First-principles data

According to BEEF-vdW, RhKTe<sub>2</sub> (space group R-3m, No. 166) has an electron effective mass m* of 0.23 mₑ.
According to PBEsol, Ga<sub>4</sub>B<sub>2</sub>N<sub>4</sub>AsP (space group Cm, No. 8) (remark: doubtful) has an electron effective mass m* of 0.21 mₑ.
At the r2SCAN level, Ge<sub>2</sub>MgS<sub>2</sub>Te (space group P3m1, No. 156) shows an electron effective mass m* of 0.33 mₑ.
According to PBEsol, SnIrV (space group F-43m, No. 216) has an electron effective mass m* of 0.38 mₑ.
At the r2SCAN+D3(BJ) level, Zr2S3Se (space group C2/m) (remark: doubtful) shows an electron effective mass m* of 0.49 mₑ.
According to LDA, Ga<sub>2</sub>Mg<sub>2</sub>Se<sub>5</sub> (space group P-3m1, No. 164) has an electron effective mass m* of 0.09 mₑ.
According to AM05, Na2KPO4 (space group I-42m) has an electron effective mass m* of 0.50 mₑ.
According to WC, SnZn<sub>2</sub>S<sub>4</sub> (space group I-4, No. 82) has an electron effective mass m* of 0.19 mₑ.
At the mBEEF level, PdZrBa<sub>2</sub>O<sub>6</sub> (space group Fm-3m, No. 225) (remark: doubtful) shows an electron effective mass m* of 0.38 mₑ.
At the r2SCAN level, LiCa4Ga3N6 (space group Im-3m) shows an electron effective mass m* of 0.29 mₑ.
At the r2SCAN level, Mg<sub>2</sub>HgSSe<sub>2</sub> (space group P3m1, No. 156) shows an electron effective mass m* of 0.14 mₑ.
At the PBEsol level, KNaCdTe2 (space group I-4m2) shows an electron effective mass m* of 0.13 mₑ.
At the HISS level, TiAgLiMgSe<sub>4</sub> (space group I-4, No. 82) shows an electron effective mass m* of 0.88 mₑ.
According to N12, SbRhF<sub>6</sub> (space group R-3, No. 148) (remark: doubtful) has an electron effective mass m* of 0.93 mₑ.
At the r2SCAN+rVV10 level, InAl<sub>2</sub>GaAs<sub>2</sub>PSb (space group Pm, No. 6) shows an electron effective mass m* of 0.08 mₑ.
At the SCAN+rVV10 level, AuAlSnS4 (space group I-4) shows an electron effective mass m* of 0.22 mₑ.